DFT results

bare C54-phase TiSi$_2$(001), surface Ti atom (bonded to 8 Si, and to N of the adsorbate; 0.1 Å above the adsorbate-free surface's top heavy atom; one of 2 alike) beside reacted SiH2(NHtBu)2 (split into C8H21N2Si (on Si and Ti) and H (on Si)), coverage 0.64 per nm²; RPBE ΔSCF on r2SCAN+rVV10 geometries (remark: its lab check passed, but had no case like this; the thin slab distorts; the surface is metastable, as it has a lower form; its calibration, in a metal, may not carry over; other products may be lower); Ti 2p3/2 core-level binding energy (CLBE, Fermi-level reference, aligned to one measured peak) 454.06 eV